Simulation summary

Task: estimate the r2SCAN+rVV10 result for BaCaPtO3 [C2/m] (remark: doubtful).
Answer: electron effective mass 0.40 m_e

Task: estimate the GGA-PBEsol result for Mg2Zn2Se3Te [Cm].
Answer: electron effective mass 0.12 m_e